Computed values

Task: estimate the DFT (PBEsol) result for HfNb2Mo3 (Cmmm) (remark: without LO-TO splitting).
Answer: top optical phonon 235 cm-1

Task: estimate the PET-OMAD-S (machine-learned potential) result for B2Al2NP3 (C2) (remark: without LO-TO splitting).
Answer: top optical phonon 812 cm-1

Task: estimate the DFT (PBEsol) result for K2Na2TiTe4 (C222) (-2% biaxial strain in the (100) plane) (remark: without LO-TO splitting).
Answer: top optical phonon 288 cm-1

Task: estimate the SevenNet-l3i5 (machine-learned potential) result for Cs2Pd3Se4 (Fmmm) (remark: without LO-TO splitting).
Answer: top optical phonon 211 cm-1

Q: What does HSE03 give for In4NP2Sb (P-4m2) (remark: without LO-TO splitting)?
A: The top optical phonon is 389 cm-1.

Task: estimate the HSE06 hybrid DFT result for ScAsO4 (I41/a) (remark: without LO-TO splitting).
Answer: top optical phonon 838 cm-1

Task: estimate the r2SCAN meta-GGA result for Ga3AlN2Sb2 (Cmm2) (remark: without LO-TO splitting).
Answer: top optical phonon 669 cm-1

Task: estimate the r2SCAN meta-GGA result for Mg2Co3Ga (R-3m) (biaxially strained by +1% in the (0001) plane) (remark: without LO-TO splitting).
Answer: top optical phonon 327 cm-1